At the PBEsol level, AlGa2N3 (No. 156) (-2% uniaxial strain along [11-20]) shows an average lateral strain of 0.486 %.
According to r2SCAN, Ga2InN3 (No. 146) (+1.6% uniaxial strain along [0001]) has an average lateral strain of -0.352 %.
According to PBEsol, wurtzite GaAs (P63mc) (-2.4% uniaxial strain along [1-100]) has an average lateral strain of 0.585 %.
At the PBEsol level, Li2O3Sb2Te3 (No. 146) (-3% uniaxial strain along [0001]) shows an average lateral strain of 0.767 %.
At the PBE level, AsMgNa (No. 129) (-0.75% uniaxial strain along [001]) shows an average lateral strain of 0.181 %.
According to PBEsol, ordered Sb2Te0.5Se0.5 (No. 164) (+0.75% uniaxial strain along [0001]) has an average lateral strain of -0.245 %.
At the PBEsol level, AuCuSn2 (No. 164) (-1.2% uniaxial strain along [0001]) shows an average lateral strain of 0.353 %.
According to PBEsol, Ca3P2 (calcium phosphide) (No. 164) (+1% uniaxial strain along [11-20]) has an average lateral strain of -0.780 %.
According to r2SCAN, NiSe (nickel selenide) (No. 131) (-3% uniaxial strain along [001]) has an average lateral strain of 1.391 %.
According to PBEsol, HfO8Si2Zr (No. 82) (-1% uniaxial strain along [001]) has an average lateral strain of 0.248 %.
At the PBEsol level, hexagonal copper(II) selenide (-1% uniaxial strain along [0001]) shows an average lateral strain of 0.139 %.
According to PBE, AgCuZn2 (No. 123) (+3% uniaxial strain along [110]) has an average lateral strain of -1.109 %.